DFT results

1. Si hopping along O-Si⁴⁺-O at a Si(001)/SiO2 interface, model A (around 8: Si-O-Si 134° and 125°) at +0.7% strain: r²SCAN (VASP, on a learned potential's structure) form. energy w.r.t. the atom in c-Si 4.28 eV, ΔE of the hop -0.834 eV
2. interfacial P in -7.0%-strained Si(111)/SiO2 (hop path Si⁰→Si³⁺→O, model A, entry #13: r(Si–Si) = 2.34 Å, θ(Si–O–Si) = 133°): PET-MAD (a learned potential) form. energy w.r.t. the atom in c-Si 2.56 eV, ΔE of the hop 2.59 eV
3. Ge migration along Si³⁺–O–Si⁴⁺ at the Si(110)/SiO2 interface (model D, across bridge 28, Si–O–Si angle 158°): HSE06 (CP2K, on relaxed structures) form. energy w.r.t. the atom in c-Si 4.30 eV, ΔE of the hop -0.185 eV
4. As hopping along Si²⁺-O-Si⁴⁺ at a thick Si(001)/SiO2 interface, model F (across 25: Si-O-Si 159°): HSE06 form. energy w.r.t. the atom in c-Si 3.43 eV, ΔE of the hop 0.0129 eV, activation energy for migration 0.429 eV